Within SCAN, Sc2InGaAl2N6 (space group P1) (remark: doubtful) is found to have a conduction-band effective mass of 0.71 m0.